Simulation summary

compound  system  theory  remark  result
amorphous In-Ga-Zn-O (In:Ga:Zn = 2:1:3)  O atom (bonded to 1 Ga and 2 Zn; 2.86 Å from the defect) at an O vacancy holding two H (charge 0; as two H on metals; the missing O was bonded to 1 Ga and 3 Zn; nearest metals Zn at 1.9 Å, Zn at 2.0 Å, Zn at 2.5 Å, Ga at 3.2 Å and Zn at 3.3 Å)  LAK on r2SCAN geometries  such values missed their lab check; a learned potential made the glass  quadrupole coupling C_Q of ¹⁷O 4.43 MHz
a-GaZnO (Ga:Zn = 2:1)  O atom (bonded to 3 Ga; 3.09 Å from the defect) at an O vacancy holding one H (charge -1; as H on metal; the missing O was bonded to 3 Ga; nearest metals Ga at 1.5 Å, Ga at 2.0 Å, Zn at 2.7 Å, Ga at 2.8 Å and Zn at 3.4 Å)  DFT (r2SCAN)  such values missed their lab check; a learned potential made the glass; metals trap two of the electrons  quadrupole coupling C_Q of ¹⁷O 5.26 MHz; field-gradient asymmetry η 0.42
a-GaZnO (Ga:Zn = 1:1)  O atom (bonded to 2 Ga and 1 Zn; to 3 Ga and 1 Zn without the defect; 3.12 Å from the defect) at an O vacancy (charge +2; the missing O was bonded to 2 Ga and 1 Zn; nearest metals Zn at 1.6 Å, Ga at 2.2 Å, Ga at 2.6 Å, Zn at 3.2 Å and Ga at 3.3 Å)  DFT (r2SCAN)  such values missed their lab check; a learned potential made the glass; includes a lasting rearrangement of the glass  quadrupole coupling C_Q of ¹⁷O 3.95 MHz; field-gradient asymmetry η 0.81
amorphous In-Ga-Zn-O (In:Ga:Zn = 1:2:1)  O atom (bonded to 1 In, 1 Ga and 1 Zn; 2.44 Å from the defect) at interstitial H (charge -1; as H on metal; nearest metals Ga at 1.6 Å, Ga at 1.8 Å, Ga at 2.8 Å, In at 3.0 Å and Ga at 3.2 Å)  DFT (r2SCAN)  such values missed their lab check; a learned potential made the glass; usually not the lowest form at this charge  quadrupole coupling C_Q of ¹⁷O 5.68 MHz; field-gradient asymmetry η 0.41
amorphous In-Ga-Zn-O (In:Ga:Zn = 2:1:1)  O atom (bonded to 1 In, 1 Ga and 1 Zn; 3.36 Å from the defect) at an O vacancy (charge 0; the missing O was bonded to 1 In and 2 Ga; nearest metals In at 1.6 Å, Ga at 1.7 Å, Ga at 2.2 Å, Zn at 3.4 Å and Zn at 3.5 Å)  DFT (r2SCAN)  such values missed their lab check; a learned potential made the glass  quadrupole coupling C_Q of ¹⁷O 5.93 MHz; field-gradient asymmetry η 0.18
a-InGaO (In:Ga = 1:2)  O atom (bonded to 1 In and 2 Ga; 2.62 Å from the defect) at an O vacancy holding one H (charge +1; as H on metal; the missing O was bonded to 1 In and 2 Ga; nearest metals Ga at 1.7 Å, In at 2.0 Å, Ga at 2.6 Å, Ga at 3.3 Å and In at 3.4 Å)  LAK on r2SCAN geometries  such values missed their lab check; a learned potential made the glass  quadrupole coupling C_Q of ¹⁷O 4.16 MHz
amorphous Ga-Zn oxide (Ga:Zn = 5:1)  O atom (bonded to 3 Ga; 2.75 Å from the defect) at an O vacancy holding two H (charge +2; as one H on metal and a hydroxyl; the missing O was bonded to 3 Ga; nearest metals Ga at 1.6 Å, Ga at 2.6 Å, Ga at 3.0 Å, Ga at 3.3 Å and Ga at 3.3 Å)  DFT (r2SCAN)  such values missed their lab check; a learned potential made the glass  quadrupole coupling C_Q of ¹⁷O 6.23 MHz; field-gradient asymmetry η 0.26
amorphous In-Ga-Zn-O (In:Ga:Zn = 3:1:1)  O atom (bonded to 3 In and 1 Ga at 2.00 to 2.31 Å), defect-free, melt-quenched sample 6  LAK on r2SCAN geometries  such values missed their lab check; a learned potential made the glass  quadrupole coupling C_Q of ¹⁷O 2.68 MHz
amorphous In-Ga oxide (In:Ga = 1:5)  O atom (bonded to 1 In and 2 Ga; 2.61 Å from the defect) at interstitial H (charge -1; as H on metal; nearest metals Ga at 1.6 Å, In at 2.1 Å, Ga at 3.0 Å, Ga at 3.0 Å and Ga at 3.3 Å)  LAK on r2SCAN geometries  such values missed their lab check; a learned potential made the glass; usually not the lowest form at this charge  quadrupole coupling C_Q of ¹⁷O 3.81 MHz
a-GaZnO (Ga:Zn = 1:2)  O atom (bonded to 3 Ga; 3.24 Å from the defect) at interstitial H (charge -1; as a hydroxyl; nearest metals Ga at 2.3 Å, Ga at 2.5 Å, Ga at 2.5 Å, Zn at 3.0 Å and Zn at 3.5 Å)  DFT (r2SCAN)  such values missed their lab check; a learned potential made the glass; metals trap two of the electrons, and in HSE06 such forms are almost never as stable as charge +1  quadrupole coupling C_Q of ¹⁷O 6.07 MHz; field-gradient asymmetry η 0.47
amorphous In-Ga-Zn oxide (In:Ga:Zn = 1:4:1)  O atom (bonded to 1 In, 1 Ga and 1 Zn; 2.83 Å from the defect) at an O vacancy holding two H (charge 0; as two H on metals; the missing O was bonded to 3 Ga and 1 Zn; nearest metals Ga at 1.7 Å, Ga at 2.0 Å, Ga at 2.4 Å, Zn at 2.7 Å and Ga at 3.5 Å)  DFT (r2SCAN)  such values missed their lab check; a learned potential made the glass  quadrupole coupling C_Q of ¹⁷O 5.16 MHz; field-gradient asymmetry η 0.58
a-InZnO (In:Zn = 1:2)  O atom (bonded to 1 In and 2 Zn; 3.73 Å from the defect) at an O vacancy holding one H (charge +1; as H on metal; the missing O was bonded to 5 Zn; nearest metals Zn at 1.9 Å, Zn at 2.0 Å, Zn at 2.1 Å, Zn at 2.4 Å and Zn at 2.5 Å)  HSE06 on r2SCAN geometries  such values missed their lab check; a learned potential made the glass  quadrupole coupling C_Q of ¹⁷O 4.44 MHz
amorphous In-Ga-Zn oxide (In:Ga:Zn = 5:1:6)  O atom (bonded to 1 Ga and 2 Zn; 3.08 Å from the defect) at interstitial H (charge +1; as a hydroxyl; nearest metals Zn at 2.4 Å, Ga at 2.5 Å, In at 2.7 Å, In at 2.7 Å and In at 3.0 Å)  DFT (r2SCAN)  such values missed their lab check; a learned potential made the glass; includes a lasting rearrangement of the glass  quadrupole coupling C_Q of ¹⁷O 4.60 MHz; field-gradient asymmetry η 0.25
amorphous In-Ga-Zn-O (In:Ga:Zn = 2:1:2)  O atom (bonded to 1 In and 2 Zn; 3.79 Å from the defect) at an O vacancy with one H 3.5 Å away (charge -1; as H on metal; the missing O was bonded to 1 In, 1 Ga and 1 Zn; the metals nearest to the vacant site are Zn at 1.7 Å, In at 1.9 Å, In at 2.4 Å, Zn at 3.3 Å and In at 3.4 Å)  LAK on r2SCAN geometries  such values missed their lab check; a learned potential made the glass; it may ionize in a larger cell; metals trap two of the electrons, and in HSE06 such forms are almost never as stable as charge +1  quadrupole coupling C_Q of ¹⁷O 5.69 MHz
amorphous In-Ga-Zn oxide (In:Ga:Zn = 1:3:6)  O atom (bonded to 1 Ga and 2 Zn; to 1 Ga and 3 Zn without the defect; 1.77 Å from the defect) at interstitial H (charge +1; as a hydroxyl; nearest metals Zn at 2.3 Å, Zn at 2.4 Å, Zn at 2.5 Å, Zn at 2.6 Å and In at 2.8 Å)  LAK on r2SCAN geometries  such values missed their lab check; a learned potential made the glass; includes a lasting rearrangement of the glass  quadrupole coupling C_Q of ¹⁷O 4.65 MHz
amorphous In-Ga-Zn-O (In:Ga:Zn = 5:1:3)  O atom (bonded to 2 In, 1 Ga and 1 Zn; 3.16 Å from the defect) at an O vacancy holding two H (charge 0; as two H on metals; the missing O was bonded to 2 In, 1 Ga and 1 Zn; nearest metals Zn at 2.1 Å, Ga at 2.1 Å, In at 2.2 Å, In at 2.3 Å and In at 3.4 Å)  LAK on r2SCAN geometries  such values missed their lab check; a learned potential made the glass  quadrupole coupling C_Q of ¹⁷O 3.36 MHz
amorphous In-Ga-Zn oxide (In:Ga:Zn = 1:3:2)  O atom (bonded to 3 Ga; 3.63 Å from the defect) at interstitial H (charge -1; as a hydroxyl; nearest metals Ga at 2.4 Å, Zn at 2.5 Å, In at 2.6 Å, Zn at 2.8 Å and Zn at 2.8 Å)  LAK on r2SCAN geometries  such values missed their lab check; a learned potential made the glass; metals trap two of the electrons, and in HSE06 such forms are almost never as stable as charge +1  quadrupole coupling C_Q of ¹⁷O 4.24 MHz
a-InGaO (In:Ga = 2:1)  O atom (bonded to 4 In; 3.97 Å from the defect) at interstitial H (charge +1; as a hydroxyl; nearest metals In at 2.5 Å, In at 2.7 Å, In at 2.7 Å, In at 2.8 Å and In at 2.9 Å)  LAK on r2SCAN geometries  such values missed their lab check; a learned potential made the glass  quadrupole coupling C_Q of ¹⁷O 2.59 MHz
am-Ga2O3  O atom (bonded to 3 Ga; 2.90 Å from the defect) at interstitial H (charge -1; as H on metal; nearest metals Ga at 1.6 Å, Ga at 2.0 Å, Ga at 3.1 Å, Ga at 3.6 Å and Ga at 3.6 Å)  DFT (r2SCAN)  such values missed their lab check; a learned potential made the glass; usually not the lowest form at this charge  quadrupole coupling C_Q of ¹⁷O 5.96 MHz; field-gradient asymmetry η 0.22
a-InZnO (In:Zn = 1:1)  O atom (bonded to 1 In and 3 Zn; 3.58 Å from the defect) at an O vacancy holding one H (charge -1; as H on metal; the missing O was bonded to 1 In and 2 Zn; nearest metals Zn at 1.7 Å, Zn at 1.9 Å, In at 2.1 Å, Zn at 3.3 Å and Zn at 3.5 Å)  LAK on r2SCAN geometries  such values missed their lab check; a learned potential made the glass; it may ionize in a larger cell; metals trap two of the electrons, and in HSE06 such forms are almost never as stable as charge +1  quadrupole coupling C_Q of ¹⁷O -2.56 MHz
amorphous InGaZnO4 (cooled at 3 K/ps)  O atom (bonded to 2 Ga and 2 Zn; 2.75 Å from the defect) at an O vacancy (charge +2; the missing O was bonded to 1 Ga and 2 Zn; nearest metals Zn at 2.1 Å, Ga at 2.1 Å, Zn at 2.9 Å, In at 2.9 Å and Ga at 3.1 Å)  HSE06 on r2SCAN geometries  such values missed their lab check; a learned potential made the glass; includes a lasting rearrangement of the glass  quadrupole coupling C_Q of ¹⁷O -2.71 MHz
amorphous In-Ga-Zn-O (In:Ga:Zn = 1:1:4)  O atom (bonded to 1 Ga and 2 Zn; 1.94 Å from the defect) at interstitial H (charge -1; as a hydroxyl; nearest metals Zn at 2.5 Å, Zn at 2.5 Å, Zn at 2.5 Å, Zn at 2.8 Å and Ga at 3.2 Å)  HSE06 on r2SCAN geometries  such values missed their lab check; a learned potential made the glass; it may ionize in a larger cell; metals trap two of the electrons, and in HSE06 such forms are almost never as stable as charge +1  quadrupole coupling C_Q of ¹⁷O 3.18 MHz
amorphous In-Zn oxide (In:Zn = 5:1)  O atom (bonded to 4 In; 3.23 Å from the defect) at an O vacancy (charge 0; the missing O was bonded to 3 In; nearest metals In at 1.8 Å, In at 1.9 Å, In at 2.4 Å, Zn at 3.0 Å and In at 3.8 Å)  DFT (r2SCAN)  such values missed their lab check; a learned potential made the glass  quadrupole coupling C_Q of ¹⁷O 1.42 MHz; field-gradient asymmetry η 0.48
amorphous In-Ga-Zn oxide (In:Ga:Zn = 10:1:1)  O atom (bonded to 3 In; 3.68 Å from the defect) at an O vacancy (charge 0; the missing O was bonded to 2 In, 1 Ga and 1 Zn; nearest metals In at 1.4 Å, Ga at 1.7 Å, In at 2.5 Å, Zn at 2.6 Å and In at 3.5 Å)  LAK on r2SCAN geometries  such values missed their lab check; a learned potential made the glass  quadrupole coupling C_Q of ¹⁷O 4.62 MHz